Simulation summary

reaction CCHCHO* + O* → CCHCO* + OH* on the Ru(0001) surface by harmonic transition-state theory on optB88-vdW//rev-vdW-DF2 (remark: the same calculation in rev-vdW-DF2 missed its lab check on barriers) → lg(k_f/s⁻¹) at 200 °C, site-normalised, unit coverages -4.9, lg(k_f/s⁻¹) at 300 °C, site-normalised, unit coverages -1.8, lg(k_f/s⁻¹) at 400 °C, site-normalised, unit coverages 0.3, log10 of the reverse reaction rate per site in s⁻¹ at unit coverages and 300 °C 3.3
the reaction Mo(PF2)2(PF3)2* → Mo(PF2)(PF3)2* + PF2* on Mo(110) by harmonic transition-state theory on r2SCAN+rVV10//rev-vdW-DF2 (remark: the same calculation in rev-vdW-DF2 missed its lab check on barriers; an earlier saddle may be higher) → log₁₀ of the forward rate constant k_f (s⁻¹) at 200 °C 6.2, log₁₀ of the forward rate constant k_f (s⁻¹) at 300 °C 7.3, log₁₀ of the forward rate constant k_f (s⁻¹) at 400 °C 8.1, log10 of the reverse reaction rate per site in s⁻¹ at unit coverages and 300 °C 8.0